Calculated properties

## cubic hafnium mononitride (space group Fm-3m), Cl_i diffusion, at rest Cl takes a site of N and pushes that atom out, at the highest saddle for diffusion in three dimensions, Cl next to 4 N and 4 Hf, host N displaced off the lattice sites
DFT-r2SCAN results
nearest Cl–N separation: 2.23 Å
nearest Cl–Hf separation: 2.24 Å
distance from Cl to the nearest ideal N lattice site (vacant): 1.29 Å
site-to-site distance d for the Cl jump: 1.55 Å